## Zr2Ge, slab cut parallel to the (100) plane, about 10 Å thick, with Hf for the outermost Zr
AM05 results
vacuum work function: 3.24 eV

## NbO, slab cut parallel to the (110) plane, about 10 Å thick, with Ta for the outermost Nb
DFT (LDA) results
vacuum work function: 3.76 eV

## FrCrSe2 (R3m, no. 160), (11-20)-oriented surface, 3.9 Å film
DFT (r2SCAN) results
vacuum work function: 3.30 eV

## NpCuPO (P4/nmm, no. 129), (100)-oriented surface, 3.7 Å film
hybrid DFT (HSE06) results
remark: doubtful
vacuum work function: 4.08 eV

## Ag7Cu2 (C2/m), (100) surface, 17.3 Å film
BEEF-vdW results
vacuum work function: 4.39 eV

## TiTa6Nb2 (P-3m1, no. 164), (11-20)-oriented surface, 6.9 Å film
hybrid DFT (HSE06) results
vacuum work function: 4.92 eV

## Mo4Cr (I4/m, no. 87), (110)-oriented surface, 9.7 Å film
r2SCAN+rVV10 results
vacuum work function: 4.11 eV

## GeS, N on the S site (N_S) in a sheet, 3.7% N
hybrid DFT (HSE06) results
remark: doubtful: a missing or small moment may come from starting with too little spin, or none
vacuum work function: 6.30 eV